r²SCAN+SOC run on BaSn2 (space group P63/mmc) finished: N(E) within ~0.4 eV of EF = 0.281 states/eV per atom
HISS run on IrTeS2 (space group C2/m) finished: N(E) within ~0.4 eV of EF = 0.220 states/eV per atom